HfGeSeTe3 (Cmc21), P = 4 GPa by HSE06+D3(BJ) → calculated minimum direct band gap 0.682 eV
Li14MnCuO9 (P3), (0001) biaxial strain, ε = +3% by PBEsol → total magnetic moment per atom 0.2 μB per atom
SrAg2 (P6/mmm) by PBEsol → bulk modulus K 45 GPa
MnRh7 (Fm-3m) by PBEsol → formation energy -0.1 eV atom⁻¹